Computed values

## monoclinic HfO2 (P21/c), Mn on Hf's site, charge -1, spin 2, about C1 symmetry, nucleus: Hf with 7 O at 2.04 to 2.27 Å, 3.3 Å from the atom with the most spin
HSE06 results
remark: hardly checked against measurements for such a metal; the isotropic part lacks core polarization
smallest-magnitude principal value of the ¹⁷⁷Hf hyperfine tensor: 2.16 MHz
hafnium-177 hyperfine interaction tensor eigenvalue with the middle absolute value: 2.49 MHz
¹⁷⁷Hf A-tensor eigenvalue of largest magnitude: 2.93 MHz